Calculated properties

TASK run on V_O with added H near the a-ZrO2/a-Al2O3 interface, within non-crystalline Al2O3, 5.2 Å from interface no. 1 (remark: one site in one model; a metastable level in HSE06; includes a wider rearrangement of the stack; its depth differs with its charge; the same calculation in HSE06 missed its lab check) finished: transition level above valence band of amorphous ZrO2 (0/-1) = 3.92 eV
HSE06 hybrid DFT run on V_O with added H near the a-ZrO2/a-SiO2 interface, within non-crystalline ZrO2, 0.3 Å from interface no. 1 (remark: one site in one model; includes a wider rearrangement of the stack; its depth differs with its charge; this method missed its lab check) finished: transition level above valence band of amorphous ZrO2 (+1/-1) = 4.00 eV